DFT results

ordered GaTe<sub>0.75</sub>Se<sub>0.25</sub> (space group No. 156) (at 1.5 GPa) was studied in PET-OMat-S+D3(BJ) (machine-learned potential), where its lowest zone-centre optic mode frequency (negative when imaginary) equals 24.45 cm-1.